BiIn3S6 [No. 11], (010) surface plane, slab thickness = 5.8 Å | HISS+SOC | conduction band minimum below the vacuum level 4.67 eV
Al2Ga2Se3S2 [No. 8] | HSE06 (remark: doubtful: it includes the strain energy of another functional's geometry) | ΔE_mix vs. C2/m Al4Se3S2 and C2/m Ga4Se3S2 -37.99 meV/atom
Cu2SnP2 [No. 164], (11-20) surface plane, slab thickness = 3.8 Å | optPBE-vdW (remark: doubtful: it includes the strain energy of another functional's geometry) | γ_surf 0.65 J/m2
SiTeI [No. 12], Se-on-Te substitution, doped with 16.7% selenium | HSE06+D3(BJ) (remark: doubtful: differences from other cells or methods may come from unequal k-meshes, smearings or other settings) | calculated widest DOS gap near the Fermi level E_F 1.764 eV | calculated energy gap between occupied and unoccupied states 1.764 eV
Ca2Pt4CuGe3 [No. 115], neutral Pt vacancy defect (site 2 of 3), 30-atom supercell | r²SCAN | N(E) within ~0.4 eV of E_F 0.423 states/eV per atom
vanadium oxydifluoride [No. 34] | HSE06 | calculated energy gap between occupied and unoccupied states 3.486 eV | largest on-site spin moment 0.806 Bohr magnetons
Sn2Ge2Si3C [No. 6] | r²SCAN | E_form 0.36 eV per atom
Ni4Cu3Zn [I4/mmm], Ga substituting for Zn, 1 in 4 | BEEF-vdW | N(E) within ~0.4 eV of E_F 1.055 states/eV per atom
L12-ordered AgCu3 | WC | calculated band gap 0.00 eV
Ir4P3N5 [No. 1] | LDA | ΔE_mix vs. P21/c IrN2 and P21/c IrP2 105.0 meV/atom
Ag8CuIn5 [P3m1] | r²SCAN | E_form 0.08 eV per atom
fcc zirconium, Hf at a substitutional site, 1/27 substitution | r2SCAN+SOC | substitutional energy 0.09 eV
TaSn3S4Se4 [No. 10], neutral Se vacancy defect (next to 1 Sn and 2 Ta), 24-atom simulation cell, with respect to the elemental phases | LDA (remark: doubtful: it includes the strain energy of another functional's geometry) | defect formation enthalpy ΔH_f 1.74 eV
La3Zn2 [No. 139], Y-on-La substitution (13-fold site), 1/15 substitution | HSE06 (remark: doubtful: it includes the strain energy of another functional's geometry) | substitutional energy -0.07 eV
ScFeIrRh [F-43m] | N12 | N(E) within ~0.4 eV of E_F 1.031 states/eV per atom | spin polarisation near the Fermi level -64.12 % | largest on-site spin moment 3.059 Bohr magnetons
Ag2HgGeSSe3 [No. 8] | GGA-PBEsol | lowest optical phonon frequency at Γ (imaginary shown as negative) 20.21 cm⁻¹
mitrofanovite Pt3Te4, Se-on-Te substitution (site 1 of 2), 1/16 substitution | GGA-PBEsol | N(E) within ~0.4 eV of E_F 0.333 states/eV per atom
MgTiNb2O8 [C2], neutral O vacancy (site 4 of 4), 24-atom cell, from the pure elements | r²SCAN | defect formation enthalpy ΔH_f 5.32 eV
Mn4GeS8 [No. 216], (001) surface plane, slab thickness = 13.9 Å | GGA-PBEsol | net magnetization 0.29 μ_B/atom
TiRu, (110)-oriented film, approximately 9 Å thick, with Al on the outermost Ti sites | WC | vacuum work function 4.69 eV
Zr3CoGe2 [Pnma], (001) surface, 15.6 Å film | GGA-PBEsol | γ_surf 1.89 J/m2
HfPd4Zn5 [No. 123], (110) surface plane, slab thickness = 4.4 Å | HSE06 | N(E) within ~0.2 eV of E_F 0.443 states/eV per atom
InGa7P6Sb2 [Pm], Te substituting for Sb (next to 3 Ga and 1 In), 1 in 4 | r²SCAN | calculated widest DOS gap near the Fermi level E_F 0.701 eV | calculated energy gap between occupied and unoccupied states 0.000 eV
Hf2RhAu3 [P4mm], (110) surface, 4.9 Å film | r2SCAN+SOC (remark: doubtful: it includes the strain energy of another functional's geometry) | γ_surf 1.47 J/m2